Simulation summary

compound	symmetry	case	theory	remark	E_form [eV]
NbWS4	R3m	neutral S monovacancy (site 1 of 4), 24-atom supercell, referenced to the pure elements	vdW-DF	doubtful: it includes the strain energy of another functional's geometry	3.04
ordered In0.8Ga0.2As	Cm	neutral In monovacancy (site 3 of 4), 30-atom supercell, referenced to the pure elements	DFT (PBE)	doubtful	3.12
Mo6AlSi	Pm-3	neutral Mo-on-Al antisite, 32-atom cell, from the pure elements	DFT-LDA	doubtful: it includes the strain energy of another functional's geometry	1.99
t-HfO2	-	neutral Hf monovacancy, in-plane strain: +3% biaxial, plane: (001), cell size: 24 atoms, μ_O at the O-rich limit	DFT (PBEsol)	doubtful	5.62